Simulation summary

rev-vdW-DF2 on r²SCAN+rVV10 geometries predicts that single Al atom on freestanding 1T-ZrS2 monolayer with one S vacancy in the top S layer (remark: the same calculation in r2SCAN+rVV10 missed its lab check) has a relative energy of the deepest site (zero: adatom on pristine sheet) of 0.02 eV and a transition-state energy of through-layer migration, adatom on the pristine layer as reference of 1.73 eV.

spin-polarized r²SCAN+rVV10 on geometries relaxed without spin predicts that an MFM capacitor at V = 0 (film: Pca21 Hf0.5Zr0.5O2 (001), both electrodes: IrO2 (100) with O termination) (8 cation planes thick, ordered alloy, rutile IrO2 strained to fit the film, abrupt single-domain model, polarization counted from cubic fluorite, with 1/2 O removed and 1/2 F added for each outermost cation at its top interface, polarized away from the top interface) (remark: the same calculation in HSE06 missed its lab check) has a conduction-band offset from the electrode Fermi level (P away from the interface) of 2.83 eV, a conduction-band offset from the electrode Fermi level (P toward the interface) of 1.57 eV, a hole barrier height for polarization directed away from the interface of 1.75 eV and a Φ_p (P pointing toward the interface) of 3.01 eV.

HSE gives N on O's site next to Y on La's site in hexagonal La2O3 (P-3m1) (charge 0, spin 1/2, on the O site with 6 La at a mean 2.73 Å, about Cs symmetry, nucleus: La with 6 O at 2.35 to 2.73 Å and 1 N at 2.87 Å, 2.87 Å from the atom with the most spin) (remark: the isotropic part lacks core polarization) a lanthanum-139 principal hyperfine constant closest to zero of -7.45 MHz, a ¹³⁹La A-tensor principal component (intermediate in magnitude) of -14.4 MHz and a largest-magnitude principal value of the HFC tensor A(¹³⁹La) of -17.2 MHz.

r²SCAN+rVV10 on rescaled PBEsol geometries predicts that triangular Cu_10 adatom clusters on the (111) surface of Cu (Fm-3m) (unreconstructed, one layer high on the crystal's own sites, 6×6 cell, one bounded by A steps (square microfacets) and one by B steps (triangular microfacets)) (remark: not checked against measurements; includes the corners and the periodic images) has an energy difference between A-step and B-step islands (E_A − E_B) of 92.0 meV and an energy of the A-step island relative to the B-step island, per interatomic spacing along the perimeter of 6.8 meV.

r²SCAN molecular dynamics predicts that one impact of a neutral 25 eV He atom on clean (-111) surface of monoclinic HfO2 (incident along the normal, on a line that passes 0.80 Å from O 1.2 Å below the top and 1.59 Å from Hf 1.2 Å below the top, slab at 0 K, depths below the host's highest atom, negative above it) (remark: one trajectory, not a mean) has a projectile depth position (t = 0.4 fs) of -2.07 Å, a projectile depth position (t = 2.2 fs) of -1.42 Å, a projectile depth position (t = 4.1 fs) of -0.77 Å, a projectile depth position (t = 6 fs) of -0.12 Å, a projectile depth position (t = 8.1 fs) of 0.51 Å and a projectile depth position (t = 10.7 fs) of 1.07 Å.

PBE0-D3(BJ)//ωB97X-D3(BJ) gives the gas-phase dissociative ionization e⁻ + TaCl4(hfac) → TaCl3(hfac)⁺ + Cl + 2 e⁻ (hfac: hexafluoroacetylacetonato) (remark: not checked against measurements) a 0 K thermochemical threshold energy of 10.67 eV.

RPBE on rescaled r²SCAN geometries predicts that the point defect B_i in Ni2Si (Pnma) (under 1 bar each of B2H6 and H2, if no compound forms) (remark: not checked against measurements) has a log₁₀ solubility of B (B/host atomic ratio) at 100 °C of -21.1, a log₁₀ solubility of B (B/host atomic ratio) at 400 °C of -9.5 and a log₁₀ solubility of B (B/host atomic ratio) at 800 °C of -3.9.

r²SCAN predicts that Ru (Fm-3m) (in tension along [221], other stresses relaxed) (remark: past the first instability in r2SCAN) has a strain energy at 17.5% tensile strain of 431.6 meV/atom.